Computed values

formula, system, functional, remark, result
bare Si(100) in the p(2×2) buckled-dimer reconstruction, "Cl atom (in Cl4Ta; bonded to Ta, and to Si of the surface) of reacted TaCl5 (split into Cl4Ta (on Si) and Cl (on Si)), areal coverage of 0.85 per square nanometer", PBEsol ΔSCF on r²SCAN+rVV10 geometries, not checked against measurements; other products may be lower, "core-level Cl 2p3/2 binding-energy shift (relative to Cl bonded to Ta in gaseous TaCl5, the mean over its unlike such atoms) -1.42 eV"
Mo(110) with half a monolayer of O adsorbed at three-fold hollows in a (2×1) pattern, "Cl atom (bonded to Al) of intact adsorbed AlCl3, areal coverage of 0.89 per square nanometer", PBEsol ΔSCF on r²SCAN+rVV10 geometries, "not checked against measurements; at best metastable, as a reacted form is lower", "core-level Cl 2p3/2 binding-energy shift (relative to Cl bonded to Al in gaseous AlCl3, after adding the adsorbate-free surface's work function) -1.88 eV"
"dried amorphous SiO₂ surface with strained, exposed Si and a free OH density of 1.4 nm⁻²", "Cl atom (bonded to Si of the surface) of reacted ZrCl4 (split into Cl3Zr (on O) and Cl (on Si)), areal coverage of 0.69 per square nanometer", HSE06 ΔSCF on r²SCAN+rVV10 geometries, "not checked against measurements; one small patch, and a learned potential made the glass; the surface is metastable, as it has a lower form; other products may be lower", core-level Cl 2p3/2 binding-energy shift (relative to Cl bonded to Zr in gaseous ZrCl4) -0.01 eV